Si: silicon with 2 Cu and 1 Si added, structure a84162; PBEsol; relative energy (starting structure = 0): -1.17 eV
SiC: 4H-SiC with 1 Al and 3 C added, and 3 Si removed, structure b7be10; r2SCAN meta-GGA; relative energy (starting structure = 0): -1.78 eV
HfO2: polar orthorhombic HfO2 with 1 C and 1 La added, and 1 Hf and 2 O removed, in charge state +1, structure 3731be; PBEsol; relative energy (starting structure = 0): 1.11 eV
TiN: the TiN(001) surface with 2 O and 1 H added, and 1 N removed, structure 583fa9; PBEsol; relative energy (starting structure = 0): -0.23 eV
SiO2: α-quartz with 1 N and 3 H added, in charge state +1, structure 0f9bcb; PBEsol; relative energy (starting structure = 0): -6.30 eV
C: diamond with 1 N, 2 Si and 1 H added, and 4 C removed, in charge state −1, structure c3bad8; PBEsol; relative energy (starting structure = 0): -0.11 eV
Ge: the Ge(001) surface with 3 O and 1 P added, structure 7b8cf8; PBEsol; relative energy (starting structure = 0): -4.97 eV
GaAs: GaAs with 2 N and 1 O added, and 1 As removed, in charge state +1, structure 42d068; PBEsol; relative energy (starting structure = 0): -0.68 eV